Computed values

Lu2Co3Si5 (C2/c)
functional: r²SCAN
remark: metallic, and in good metals electrons carry most of the heat
B/G: 1.65
compressional wave velocity: 5.98 km/s
transverse speed of sound: 3.46 km/s
mean sound velocity v_m: 3.84 km/s
Θ_D: 474 K
minimum lattice thermal conductivity κ_min: 1.2 W/(m K)

MgTiIr4Zn2 (P4/mmm)
functional: r²SCAN
remark: metallic, and in good metals electrons carry most of the heat
B/G: 2.18
compressional wave velocity: 4.94 km/s
transverse speed of sound: 2.63 km/s
mean sound velocity v_m: 2.94 km/s
Θ_D: 363 K
minimum lattice thermal conductivity κ_min: 0.97 W/(m K)

MnSb4SeS6 (C2/m)
functional: r2SCAN+rVV10
B/G: 1.67
compressional wave velocity: 3.53 km/s
transverse speed of sound: 2.04 km/s
mean sound velocity v_m: 2.26 km/s
Θ_D: 233 K
minimum lattice thermal conductivity κ_min: 0.51 W/(m K)

Sc2Pd4GaSi (Amm2)
functional: r²SCAN
remark: metallic, and in good metals electrons carry most of the heat
B/G: 2.62
compressional wave velocity: 5.24 km/s
transverse speed of sound: 2.64 km/s
mean sound velocity v_m: 2.96 km/s
Θ_D: 348 K
minimum lattice thermal conductivity κ_min: 0.91 W/(m K)

K3TbSi2O7 (P63/mcm)
functional: r²SCAN
B/G: 1.94
compressional wave velocity: 6.68 km/s
transverse speed of sound: 3.69 km/s
mean sound velocity v_m: 4.12 km/s
Θ_D: 490 K
minimum lattice thermal conductivity κ_min: 1.3 W/(m K)

ScZrNiZn (F-43m)
functional: r²SCAN
remark: metallic, and in good metals electrons carry most of the heat
B/G: 2.73
compressional wave velocity: 5.15 km/s
transverse speed of sound: 2.55 km/s
mean sound velocity v_m: 2.87 km/s
Θ_D: 331 K
minimum lattice thermal conductivity κ_min: 0.86 W/(m K)

CaZn3(CO3)4 (R32)
functional: r²SCAN
B/G: 3.54
compressional wave velocity: 6.60 km/s
transverse speed of sound: 2.99 km/s
mean sound velocity v_m: 3.37 km/s
Θ_D: 462 K
minimum lattice thermal conductivity κ_min: 1.5 W/(m K)

MgFe6Ga6 (Immm)
functional: r²SCAN
remark: metallic, and in good metals electrons carry most of the heat
B/G: 1.85
compressional wave velocity: 5.33 km/s
transverse speed of sound: 2.99 km/s
mean sound velocity v_m: 3.32 km/s
Θ_D: 411 K
minimum lattice thermal conductivity κ_min: 1.1 W/(m K)

GdVO4 (I41/a)
functional: r²SCAN
B/G: 2.47
compressional wave velocity: 6.14 km/s
transverse speed of sound: 3.14 km/s
mean sound velocity v_m: 3.52 km/s
Θ_D: 456 K
minimum lattice thermal conductivity κ_min: 1.3 W/(m K)

Sc4Ru2ZnSn (R-3m)
functional: r²SCAN
remark: metallic, and in good metals electrons carry most of the heat
B/G: 2.84
compressional wave velocity: 5.16 km/s
transverse speed of sound: 2.53 km/s
mean sound velocity v_m: 2.84 km/s
Θ_D: 322 K
minimum lattice thermal conductivity κ_min: 0.82 W/(m K)

Ba2IrTaO6 (Fm-3m)
functional: r²SCAN
B/G: 1.95
compressional wave velocity: 5.86 km/s
transverse speed of sound: 3.23 km/s
mean sound velocity v_m: 3.60 km/s
Θ_D: 452 K
minimum lattice thermal conductivity κ_min: 1.2 W/(m K)

ZnZrTe2 (Amm2)
functional: r²SCAN
remark: metallic, and in good metals electrons carry most of the heat
B/G: 1.77
compressional wave velocity: 3.84 km/s
transverse speed of sound: 2.18 km/s
mean sound velocity v_m: 2.42 km/s
Θ_D: 250 K
minimum lattice thermal conductivity κ_min: 0.55 W/(m K)

Ti2NbRu3 (P4/mmm)
functional: r²SCAN
remark: metallic, and in good metals electrons carry most of the heat
B/G: 2.36
compressional wave velocity: 6.37 km/s
transverse speed of sound: 3.31 km/s
mean sound velocity v_m: 3.71 km/s
Θ_D: 449 K
minimum lattice thermal conductivity κ_min: 1.2 W/(m K)

NiAs-type CoSb
functional: r²SCAN
remark: metallic, and in good metals electrons carry most of the heat
B/G: 1.50
compressional wave velocity: 4.88 km/s
transverse speed of sound: 2.90 km/s
mean sound velocity v_m: 3.21 km/s
Θ_D: 374 K
minimum lattice thermal conductivity κ_min: 0.91 W/(m K)

CrMoN2 (P63/mmc)
functional: r²SCAN
remark: metallic, and in good metals electrons carry most of the heat
B/G: 1.64
compressional wave velocity: 8.01 km/s
transverse speed of sound: 4.64 km/s
mean sound velocity v_m: 5.15 km/s
Θ_D: 724 K
minimum lattice thermal conductivity κ_min: 2.1 W/(m K)

RbMgCl3 (P63/mmc)
functional: r2SCAN+rVV10
B/G: 1.72
compressional wave velocity: 4.26 km/s
transverse speed of sound: 2.44 km/s
mean sound velocity v_m: 2.71 km/s
Θ_D: 275 K
minimum lattice thermal conductivity κ_min: 0.59 W/(m K)